Computed values

formula, system, functional, remark, fragmentation energy into adsorbed clusters of 3 and 2 atoms [eV]
adsorbed Fe cluster of size n = 5 on Ti(0001), "putative global minimum, unreacted with the surface", RPBE, "the same calculation in r2SCAN+rVV10 missed its lab check; a larger cell may hold a lower, longer shape; rests on an intact structure that is metastable against reacting with the surface; the slab's magnetism may be an artefact; its magnetic state differs between methods", 0.46